Calculated properties

GGA-PBEsol run on KHTeOF4 in P21, No. 4, neutral F vacancy (site 3 of 4), 32-atom cell finished: M_tot per cell = 1 μB
r²SCAN+rVV10 run on Ca2Ag3Ga4Al in P-4m2, No. 115, neutral antisite Al on the Ca sublattice, 30-atom cell, from the pure elements (remark: doubtful: it includes the strain energy of another functional's geometry) finished: defect formation energy = 2.84 eV